We ran PBEsol + harmonic transition-state theory on rescaled r²SCAN geometries and vibrations on N migration by the interstitial mechanism in TaSi2 in P6222 (in the fastest direction, within the (001) plane) (remark: not checked against measurements; a lower path may have been missed) and found that its common logarithm of the diffusion constant in m² s⁻¹ at 100 °C is -16.8, its common logarithm of the diffusion constant in m² s⁻¹ at 400 °C is -12.2, its common logarithm of the diffusion constant in m² s⁻¹ at 800 °C is -10.0, its activation energy for diffusion from the Arrhenius slope at 400 °C is 0.77 eV and its log10 of the diffusion pre-exponential factor D_0 (m²/s) at 400 °C is -6.5.

When an additional H atom in a-Ru37Ta37N26 (mean across supercells, quantum tunneling not included) is calculated with PBEsol + harmonic transition-state theory on rescaled r²SCAN geometries and vibrations (remark: not checked against measurements; for H in metallic glasses such barriers are mostly above the measured ones; a learned potential made the glass; may be off by several orders of magnitude), the decadic logarithm of the 25 °C diffusion constant in m²/s is -20.0, the decadic logarithm of the 100 °C diffusion constant in m²/s is -17.3 and the decadic logarithm of the 400 °C diffusion constant in m²/s is -12.5.

When interstitial F diffusion in AlTi2C in P6_3/mmc, hexagonal (along the fastest diffusion direction, in the (001) plane) is calculated with PBEsol + harmonic transition-state theory on rescaled r²SCAN geometries and vibrations (remark: not checked against measurements; one saddle of the network is mostly a move of host atoms, with an assumed prefactor), the common logarithm of the diffusion constant in m² s⁻¹ at 100 °C is -20.1, the common logarithm of the diffusion constant in m² s⁻¹ at 400 °C is -14.0, the common logarithm of the diffusion constant in m² s⁻¹ at 800 °C is -11.1, the activation energy for diffusion from the Arrhenius slope at 400 °C is 1.03 eV and the log10 of the diffusion pre-exponential factor D_0 (m²/s) at 400 °C is -6.3.

We ran RPBE + harmonic transition-state theory on rescaled r²SCAN geometries and vibrations on an additional Cl atom in a-W64B20N16 (mean across supercells, quantum tunneling not included) (remark: not checked against measurements; a most stable site has a host atom moved to another place, and a lower one may have been missed; an unconverged hop may be higher; mostly host atoms move at a saddle, so the prefactor is poor; leaves out a cell with no converged saddle; for H in metallic glasses such barriers are mostly above the measured ones; a learned potential made the glass; may be off by several orders of magnitude) and found that its decadic logarithm of the 25 °C diffusion constant in m²/s is -80.4, its decadic logarithm of the 100 °C diffusion constant in m²/s is -65.7 and its decadic logarithm of the 400 °C diffusion constant in m²/s is -39.6.

When interstitial Cl diffusion in Al3Ni2 in P-3m1, trigonal (along the fastest diffusion direction, in the (001) plane) is calculated with RPBE + harmonic transition-state theory on rescaled r²SCAN geometries and vibrations (remark: not checked against measurements; the lowest interstitial has a host atom off its site, which may take a high barrier to reach; in the undisturbed crystal it would dissolve less, bind to vacancies much more strongly and perhaps move faster; the barrier for three-dimensional diffusion is at rougher settings; one hop wasn't confirmed by a DFT saddle, so a barrier may be higher; reaching this path from the most stable site may cost more), the common logarithm of the diffusion constant in m² s⁻¹ at 100 °C is -20.5, the common logarithm of the diffusion constant in m² s⁻¹ at 400 °C is -14.5, the common logarithm of the diffusion constant in m² s⁻¹ at 800 °C is -11.8, the activation energy for diffusion from the Arrhenius slope at 400 °C is 0.99 eV and the log10 of the diffusion pre-exponential factor D_0 (m²/s) at 400 °C is -7.1.

We ran RPBE + harmonic transition-state theory on rescaled r²SCAN geometries and vibrations on interstitial Cl diffusion in Pd2Si in P-62m, hexagonal (kick-out of Pd by Cl en route, slow direction, weak anisotropy) (remark: not checked against measurements; the whole cell distorts at a saddle, so it may depend much on the cell's size; the small cell strains the saddle, raising its energy; the barrier within one plane is at rougher settings; one hop wasn't confirmed by a DFT saddle, so a barrier may be higher; a lower path may have been missed) and found that its common logarithm of the diffusion constant in m² s⁻¹ at 100 °C is -32.5, its common logarithm of the diffusion constant in m² s⁻¹ at 400 °C is -20.7, its common logarithm of the diffusion constant in m² s⁻¹ at 800 °C is -15.5, its activation energy for diffusion from the Arrhenius slope at 400 °C is 1.86 eV and its log10 of the diffusion pre-exponential factor D_0 (m²/s) at 400 °C is -6.8.

When Br migration by the interstitial mechanism in TiSi in Pnma (at rest Br takes a site of Si and pushes that atom out, in the slowest direction, along [001]) is calculated with RPBE + harmonic transition-state theory on rescaled r²SCAN geometries and vibrations (remark: not checked against measurements; the lowest interstitial has a host atom off its site, which may take a high barrier to reach; in the undisturbed crystal it would dissolve less, bind to vacancies more strongly and perhaps move faster; the small cell strains the interstitial, raising its energy; the small cell strains the saddle, raising its energy; one saddle of the network is mostly a move of host atoms, with an assumed prefactor; most of the impurity would be trapped at vacancies, so a measured diffusivity would be lower; reaching this path from the most stable site may cost more), the common logarithm of the diffusion constant in m² s⁻¹ at 100 °C is -28.5, the common logarithm of the diffusion constant in m² s⁻¹ at 400 °C is -18.9, the common logarithm of the diffusion constant in m² s⁻¹ at 800 °C is -14.5, the activation energy for diffusion from the Arrhenius slope at 400 °C is 1.58 eV and the log10 of the diffusion pre-exponential factor D_0 (m²/s) at 400 °C is -7.1.

We ran r²SCAN + harmonic transition-state theory on interstitial P diffusion in Al3Ti in I4/mmm, tetragonal (kick-out path with P replacing lattice Al, fastest axis [001]) (remark: not checked against measurements; most of the impurity would be trapped at vacancies, so a measured diffusivity would be lower) and found that its common logarithm of the diffusion constant in m² s⁻¹ at 100 °C is -25.3, its common logarithm of the diffusion constant in m² s⁻¹ at 400 °C is -16.4, its common logarithm of the diffusion constant in m² s⁻¹ at 800 °C is -12.4, its activation energy for diffusion from the Arrhenius slope at 400 °C is 1.46 eV and its log10 of the diffusion pre-exponential factor D_0 (m²/s) at 400 °C is -5.5.

We ran r²SCAN + harmonic transition-state theory on interstitial Cl diffusion in IrSi in Pnma, orthorhombic (along [100], the slowest diffusion direction) (remark: not checked against measurements; the small cell strains the interstitial, raising its energy; the small cell strains the saddle, raising its energy; most of the impurity would be trapped at vacancies, so a measured diffusivity would be lower) and found that its common logarithm of the diffusion constant in m² s⁻¹ at 100 °C is -23.7, its common logarithm of the diffusion constant in m² s⁻¹ at 400 °C is -16.0, its common logarithm of the diffusion constant in m² s⁻¹ at 800 °C is -12.6, its activation energy for diffusion from the Arrhenius slope at 400 °C is 1.25 eV and its log10 of the diffusion pre-exponential factor D_0 (m²/s) at 400 °C is -6.7.

We ran r²SCAN+rVV10 + harmonic transition-state theory on rescaled r²SCAN geometries and vibrations on interstitial Ar diffusion in Ti5Si3 in P6_3/mcm, hexagonal (∥ [001], fastest axis) (remark: not checked against measurements; one saddle of the network is mostly a move of host atoms, with an assumed prefactor) and found that its common logarithm of the diffusion constant in m² s⁻¹ at 100 °C is -37.5, its common logarithm of the diffusion constant in m² s⁻¹ at 400 °C is -23.8, its common logarithm of the diffusion constant in m² s⁻¹ at 800 °C is -17.5, its activation energy for diffusion from the Arrhenius slope at 400 °C is 2.27 eV and its log10 of the diffusion pre-exponential factor D_0 (m²/s) at 400 °C is -6.8.

When He migration by the interstitial mechanism in AuAl2 in Fm-3m (on the way He takes a site of Al and pushes that atom out) is calculated with r²SCAN + harmonic transition-state theory (remark: not checked against measurements), the common logarithm of the diffusion constant in m² s⁻¹ at 100 °C is -36.6, the common logarithm of the diffusion constant in m² s⁻¹ at 400 °C is -22.6, the common logarithm of the diffusion constant in m² s⁻¹ at 800 °C is -16.1, the activation energy for diffusion from the Arrhenius slope at 400 °C is 2.32 eV and the log10 of the diffusion pre-exponential factor D_0 (m²/s) at 400 °C is -5.2.

We ran r²SCAN+rVV10 + harmonic transition-state theory on rescaled r²SCAN geometries and vibrations on interstitial P diffusion in ScAl3 in Pm-3m, cubic (remark: not checked against measurements; most of the impurity would be trapped at vacancies, so a measured diffusivity would be lower) and found that its common logarithm of the diffusion constant in m² s⁻¹ at 100 °C is -31.9.